First-principles data

We ran r2SCAN+rVV10 on ordered Hf0.75Ti0.25Bi (Pmmn, #59) and found that its Hf 5d electron count per atom (filled states) is 3.1, its EF-referenced center of mass of the occupied Hf 5d partial DOS is -1.57 eV, its Ti 3d electron count per atom (filled states) is 2.9, its EF-referenced center of mass of the occupied Ti 3d partial DOS is -0.96 eV, its Bi 6s electron count per atom (filled states) is 1.7 and its EF-referenced center of mass of the occupied Bi 6s partial DOS is -10.68 eV.